First-principles data

Formula & System & Method & Remark & Mean size of the quadrupole coupling C_Q of ⁶⁷Zn (over all) [MHz] & Mean size of the quadrupole coupling C_Q of ⁶⁷Zn (over the 21 bonded to 4 O) [MHz] \\
\hline
reduced-density amorphous InGaZnO$_4$ (ρ = 5.24 g cm⁻³) & 24 Zn atoms, quenched structure 3, no defects & r2SCAN with semicore states & such values missed their lab check; a learned potential made the glass & 30.5 & 28.7 \\